Computed values

1. cadmium–tellurium neutral-atom pair in isolation, lowest-lying state found, measured from the free-atom dissociation limit: scalar-relativistic MP2 (remark: not checked against measurements) E_int at R = 0.7 Å 1150.3 eV, E_int at R = 1 Å 286.5 eV, E_int at R = 1.1 Å 181.3 eV, E_int at R = 1.2 Å 115.1 eV, E_int at R = 1.3 Å 73.62 eV, E_int at R = 1.4 Å 47.35 eV
2. beryllium–arsenic neutral-atom pair in isolation, lowest-lying state found, measured from the free-atom dissociation limit: scalar-relativistic r2SCAN (remark: not checked against measurements) E_int at R = 0.1 Å 9244.9 eV, E_int at R = 0.125 Å 6417.4 eV, E_int at R = 0.15 Å 4645.4 eV, E_int at R = 0.2 Å 2640.9 eV, E_int at R = 0.25 Å 1638.4 eV, E_int at R = 0.3 Å 1094.0 eV
3. helium–scandium neutral-atom pair in isolation, lowest-lying state found, measured from the free-atom dissociation limit: scalar-relativistic r2SCAN (remark: not checked against measurements) E_int at R = 1.2 Å 7.044 eV, E_int at R = 1.3 Å 4.659 eV, E_int at R = 1.4 Å 3.095 eV, E_int at R = 1.5 Å 2.085 eV, E_int at R = 1.6 Å 1.441 eV, E_int at R = 1.8 Å 0.775 eV
4. Mo + Mo system (two neutral atoms in free space), lowest-lying state found, measured from the free-atom dissociation limit: scalar-relativistic LDA (remark: not checked against measurements) E_int at R = 0.3 Å 10503.1 eV, E_int at R = 0.35 Å 7137.3 eV, E_int at R = 0.4 Å 5064.2 eV, E_int at R = 0.45 Å 3548.0 eV, E_int at R = 0.5 Å 2551.8 eV, E_int at R = 0.6 Å 1432.9 eV
5. arsenic–gold neutral-atom pair in isolation, lowest-lying state found, measured from the free-atom dissociation limit: scalar-relativistic r2SCAN (remark: not checked against measurements) E_int at R = 0.8 Å 549.5 eV, E_int at R = 0.9 Å 339.9 eV, E_int at R = 1 Å 212.3 eV, E_int at R = 1.1 Å 131.7 eV, E_int at R = 1.2 Å 81.45 eV, E_int at R = 1.3 Å 50.19 eV
6. germanium–iodine neutral-atom pair in isolation, lowest-lying state found, measured from the free-atom dissociation limit: scalar-relativistic r2SCAN (remark: not checked against measurements) E_int at R = 1.3 Å 54.50 eV, E_int at R = 1.4 Å 36.19 eV, E_int at R = 1.5 Å 23.57 eV, E_int at R = 1.6 Å 14.81 eV, E_int at R = 1.8 Å 4.505 eV, E_int at R = 2 Å -0.324 eV
7. an isolated pair of neutral Ag and Hf atoms, lowest electronic state found, relative to the separate atoms: scalar-relativistic Hartree-Fock (remark: not checked against measurements; lacks spin-orbit coupling, which matters here) E_int at R = 1.1 Å 151.4 eV, E_int at R = 1.2 Å 97.12 eV, E_int at R = 1.3 Å 63.12 eV, E_int at R = 1.4 Å 41.56 eV, E_int at R = 1.5 Å 27.67 eV, E_int at R = 1.6 Å 18.64 eV
8. copper–platinum neutral-atom pair in isolation, lowest-lying state found, measured from the free-atom dissociation limit: scalar-relativistic PBE0 (remark: not checked against measurements; lacks spin-orbit coupling, which matters here) E_int at R = 1 Å 162.9 eV, E_int at R = 1.1 Å 100.8 eV, E_int at R = 1.2 Å 62.65 eV, E_int at R = 1.3 Å 38.82 eV, E_int at R = 1.4 Å 23.58 eV, E_int at R = 1.5 Å 13.75 eV
9. an isolated pair of neutral Na and Sr atoms, lowest electronic state found, relative to the separate atoms: scalar-relativistic MP2 (remark: not checked against measurements) E_int at R = 0.7 Å 300.5 eV, E_int at R = 0.8 Å 186.2 eV, E_int at R = 0.9 Å 122.3 eV, E_int at R = 1 Å 84.38 eV, E_int at R = 1.1 Å 59.89 eV, E_int at R = 1.2 Å 42.76 eV
10. boron–bromine neutral-atom pair in isolation, lowest-lying state found, measured from the free-atom dissociation limit: scalar-relativistic MP2 (remark: not checked against measurements) E_int at R = 0.4 Å 756.5 eV, E_int at R = 0.45 Å 545.7 eV, E_int at R = 0.5 Å 401.6 eV, E_int at R = 0.6 Å 231.6 eV, E_int at R = 0.7 Å 143.1 eV, E_int at R = 0.8 Å 91.10 eV
11. boron–manganese neutral-atom pair in isolation, lowest-lying state found, measured from the free-atom dissociation limit: scalar-relativistic MP2 (remark: not checked against measurements; less sure, as one determinant describes the pair poorly) E_int at R = 0.9 Å 29.15 eV
12. argon–rubidium neutral-atom pair in isolation, lowest-lying state found, measured from the free-atom dissociation limit: scalar-relativistic ωB97M-V (remark: not checked against measurements) E_int at R = 3 Å 0.194 eV, E_int at R = 3.25 Å 0.096 eV, E_int at R = 3.5 Å 0.056 eV